## monoclinic Bi$_{6}$Sb$_{4}$SeS (space group C2/m)
SOGGA results
remark: doubtful: the cell and its end members may not have kept one structure
mixing energy relative to Bi$_{3}$Sb$_{2}$Se and Bi$_{3}$Sb$_{2}$S in the Immm structure: 0.515 meV atom⁻¹